Ba₄GeP (space group Fddd, #70), antimony at the germanium position, 1 in every 4 substituted by r2SCAN → substitutional energy -1.37 eV
iron monoboride (space group Cmcm, #63), cobalt at the iron position, 1 in every 12 substituted by PET-OMat-S (machine-learned potential) → substitutional energy 0.15 eV
ordered Zr₀.₅Ti₀.₅O₂ (space group P2/c, #13), bismuth at the zirconium position, 1 in every 4 substituted by LAK (remark: doubtful: it includes the strain energy of another functional's geometry) → substitutional energy 8.43 eV
LaIr₃Pt₂ (space group P6/mmm, #191), gold at the platinum position, 1 in every 12 substituted by r²SCAN+rVV10 → substitutional energy 0.59 eV
NbSe2IBr (space group P-1), S substituting for I, 1 in 6 by r²SCAN+D3(BJ)-ATM → substitutional energy 0.87 eV
Zn3Mo2O9 (space group P21/m), Ge substituting for Zn (site 2 of 3), 1 in 6 by PBEsol → substitutional energy 1.43 eV
calcium metagermanate perovskite (space group Pnma, #62), tin at the germanium position, 1 in every 8 substituted by PBEsol+D3(BJ) (remark: doubtful: it includes the strain energy of another functional's geometry) → substitutional energy 0.41 eV
A15 Nb₃Pt (space group Pm3̄n, #223), molybdenum at the platinum position, 1 in every 8 substituted by PET-OMat-S (machine-learned potential) → substitutional energy 1.69 eV
Ga₅AlN₅As (space group Cm, #8), oxygen at the nitrogen position (site 3 of 5), 1 in every 15 substituted by HSE06 → substitutional energy -0.81 eV
Sr₂Au (space group I4/mcm, #140), copper at the gold position, 1 in every 8 substituted by PET-OMat-S (machine-learned potential) → substitutional energy 1.66 eV
CaPd₂Sb (space group Pnma, #62), zirconium at the calcium position, 1 in every 8 substituted by SevenNet-l3i5 (machine-learned potential) → substitutional energy 0.66 eV
Cd₅HgSe₃Te₃ (space group P3m1, #156), iodine at the selenium position (site 1 of 3), 1 in every 9 substituted by r2SCAN → substitutional energy 0.86 eV
Hf₃AlN (space group Cmcm, #63), cadmium at the hafnium position (14-fold site), 1 in every 18 substituted by HSE06 (remark: doubtful: it includes the strain energy of another functional's geometry) → substitutional energy 2.75 eV
rutile lead(IV) oxide, vanadium at the lead position, 1 in every 8 substituted by LDA → substitutional energy -5.40 eV
Ba₂MgRuO₆ (space group Fm3̄m, #225), molybdenum at the ruthenium position, 1 in every 4 substituted by r²SCAN+rVV10 (remark: not the ground state) → substitutional energy -5.17 eV
Ag₂In (space group P6̄m2, #187), tin at the indium position (site 1 of 3), 1 in every 16 substituted by OFR2 (remark: doubtful: it includes the strain energy of another functional's geometry) → substitutional energy 0.40 eV